According to HSE06 hybrid DFT, an added C atom (bonded to 1 C at 1.25 Å and 2 Si at 1.88 to 1.99 Å; 4.2 Å into the 4H-SiC from the interface at the Si face (0001) of 4H-SiC) at interstitial C (charge +2; 4.2 Å into the 4H-SiC from the interface at the Si face (0001) of 4H-SiC) in a stack of SiO2 on the polar faces of 4H-SiC (remark: one small model of the interface) has an IAO partial charge on C in the ground state of -0.26 e.